Compound & Space group & Case & Method & Remark & Result \\
\hline
carborundum & P6$_3$mc, #186 & recoiling Si atom, 4H structure, one of the nonequivalent lattice sites, 4-fold coordinated by C, 192-atom simulation cell, T = 0 K, initial velocity along [0 1 -1 0.21] at 68° to a nearest-neighbor direction, aimed 1.7 Å wide of the Si atom 2.6 Å ahead & RPBE molecular dynamics & not checked against measurements & threshold displacement energy for any permanent damage 28.4 eV \\
trisilicon tetranitride & - & recoiling Si atom, structure: β-Si$_3$N$_4$, coordination: 4 N, cell: 182 atoms, temperature: 0 K, knock-on direction: approx. 3° off one of its bond axes heading toward that neighbor, angle from direction to a bonded neighbor: 3°, angle to c axis: 90°, impact parameter: 0.1 Å to N 1.7 Å ahead & r2SCAN molecular dynamics & not checked against measurements & threshold displacement energy for any permanent damage 21.6 eV; TDE for Frenkel pair production (PKA or any other atom) 21.6 eV \\